BaAu4Si (space group Cmcm)
functional: r2SCAN
ρλ product along the least favorable axis: 34.0 ×10⁻¹⁶ Ω m²

NiPt4Zn3 (space group I4/mmm)
functional: r2SCAN
ρλ product along the least favorable axis: 19.6 ×10⁻¹⁶ Ω m²

Cr2FeRhN (space group Pmm2)
functional: r2SCAN
ρλ product along the least favorable axis: 27.1 ×10⁻¹⁶ Ω m²

Ta2Nb4W (space group P-1)
functional: r2SCAN
ρλ product along the least favorable axis: 6.45 ×10⁻¹⁶ Ω m²